At the PBEsol level, vacancy-compensated layered hexagonal Al<sub>0.67</sub>Sc<sub>0.33</sub>N (buckling fixed at zero, 12.5 cation% Mg, 4.17% of N sites vacant) (0 GPa, Al<sub>26</sub>Sc<sub>16</sub>Mg<sub>6</sub>N<sub>46</sub> quasirandom supercell, single configuration) (remark: not checked against measurements) shows a ΔE vs. wurtzite (B4) of -9.9 meV per formula unit.
At the r2SCAN level, zinc blende Al0.67Sc0.33N with Mg on 4.17% of the cation sites and O on 4.17% of the anion sites (stress-free, one quasi-random Al30Sc16Mg2N46O2 cell) (remark: not checked against measurements) shows a ΔE vs. wurtzite (B4) of 111.4 meV per formula unit.
According to LDA, rock-salt Zn<sub>0.67</sub>Mg<sub>0.33</sub>O doped with 8.33 at.% Be (cation basis) (0 GPa, Zn<sub>28</sub>Mg<sub>16</sub>Be<sub>4</sub>O<sub>48</sub> quasirandom supercell, single configuration) (remark: the same calculation in r2SCAN+rVV10 missed its lab check) has a ΔE vs. wurtzite (B4) of 103.8 meV per formula unit.
According to r2SCAN, rock-salt AlN doped with 16.7 at.% Dy (cation basis) (0 GPa, Al<sub>40</sub>Dy<sub>8</sub>N<sub>48</sub> quasirandom supercell, single configuration) (remark: the same calculation in r2SCAN+rVV10 missed its lab check) has a ΔE vs. wurtzite (B4) of 432.5 meV per formula unit.